## α-cristobalite SiO2(101) with 4.9 single silanols per nm², band of the O-H stretch of OH bonded to Hf (the highest in wavenumber of 3 such; one mode per cell) at the reacting site before the step Hf-O-H* + AlMe3 → Hf-O-AlMe2* + CH4 (earlier: HfCl4 binds at O-H and loses Cl as HCl, then H2O replaces the grafted group's Cl with OH, releasing HCl (three times)), 1.6 nm² cell
rev-vdW-DF2 results
mean internuclear distance r of the bonds taking part in the stretch: 0.964 Å